Calculated properties

Formula	System	Theory	Force on hydrogen directed back towards the surface at 1.93 fs [eV/Å]	Force on hydrogen directed back towards the surface at 4.25 fs [eV/Å]	Force on hydrogen directed back towards the surface at 7.39 fs [eV/Å]	Force on hydrogen directed back towards the surface at 12.28 fs [eV/Å]	Force on hydrogen directed back towards the surface at 18.38 fs [eV/Å]
(100) face of silicon, 2×1 reconstructed and covered with one hydrogen per dimer atom, after gaining 5.1 HF units per square nanometer	recoil ejection of H from the surface, 4.345 eV primary knock-on atom H in the topmost position, 1 H–Si bond to the slab, directed along the normal toward vacuum, 1.18 nm² cell, 0 K, one simulation	r²SCAN molecular dynamics	2.73	2.80	1.34	0.57	0.21